Computed values

crystal, symmetry, theory, formation energy [eV per atom]
TiCr6Sn6, "Cmmm, no. 65", PBE, 0.17
HfZr2TiS8, "P-4m2, no. 115", r²SCAN, -1.46